With transition-state theory on optB88-vdW//r2SCAN+rVV10 (no better than guessing on published processes), we obtain for the initial uptake of MoO2Br2 after the inhibitor aniline (100 Pa; a full layer wherever it stays) on bare Mo(110) versus amorphous Si3N4 with 4.3 NH2 and 4.3 NH per nm² (precursor at 10 Pa) (remark: r2SCAN+rVV10 missed its lab check on sticking probabilities; first steps on ideal surfaces, not a film's selectivity; one patch of a glass that a learned potential made; the slab has a lower form; this approach missed its lab check on selectivity) a log10 of the uptake selectivity for Mo(110) over Si3N4 (ratio of rates) at 250 °C of -9.9, a log10 of the uptake selectivity for Mo(110) over Si3N4 (ratio of rates) at 400 °C of -8.8 and a log10 of the uptake selectivity for Mo(110) over Si3N4 (ratio of rates) at 550 °C of -8.0.